* ZB GaAs, interstitial Ta, charge +2, spin 3/2, about Td symmetry, nucleus: As with 4 Ga at 2.37 to 2.47 Å, 5.05 Å from the atom with the most spin, mean of 4 alike: HSE06 (remark: the isotropic part lacks core polarization; in a test radical the isotropic part was over 25% off the all-electron value) ⁷⁵As isotropic hfcc 11.6 MHz, axial component T of the As-75 hyperfine tensor (A∥ = a_iso + 2T) 0.22 MHz